* Cu$_{6}$AsN [Fm$\bar{3}$m, No. 225]: AM05 (remark: doubtful: the cell and its end members may not have kept one structure) ΔH$_{mix}$ relative to Cu$_{3}$N (Pm$\bar{3}$m) and Cu$_{3}$As (Pm$\bar{3}$m) 15.42 meV/atom